First-principles data

HISS predicts that Ti3FeRh2 (P4/mmm) has a theoretical band gap of 0.00 eV. AM05 gives VRh2Ga (P4/mmm, tetragonal) a density of states within about 0.4 eV of the Fermi level of 0.677 states/eV per atom. DFT (PBEsol) gives the (11-20) surface plane of ZrNiCuAl (P-6m2, hexagonal) (slab thickness = 8.3 Å) a surface energy of 2.12 J/m². DFT (PBEsol) predicts that the (100) surface plane of CrRu2 (C2/m, monoclinic) (slab thickness = 18.5 Å) has a surface energy of 3.08 J/m².